First-principles data

When an ordered monolayer of the carboxylic acid C7HF5O2 (R-COOH → RCOO* + ½ H2, R = pentafluorophenyl) on unmodified platinum (111) (grafting density 4.28 molecules/nm², 2 per simulation cell) is calculated with optB88-vdW on rev-vdW-DF2 geometries (remark: this kind of calculation missed its lab check; such changes were mostly too negative; noisy by about 0.05 eV), the ΔΦ is -0.30 eV. When a Cl atom (bonded to Mo; accepting 2 H bonds from O; one of 5 alike) of intact adsorbed MoCl5 on a-SiO2 (4.1 OH/nm²) (surface concentration Γ = 0.69 nm⁻²) is calculated with HSE06 ΔSCF on r2SCAN+rVV10 geometries (remark: not checked against measurements; one small patch, and a learned potential made the glass; the surface is metastable, as it has a lower form), the Cl 2p3/2 core-electron binding energy shift (ΔCEBE) relative to Cl bound to H in an isolated HCl molecule is -2.45 eV.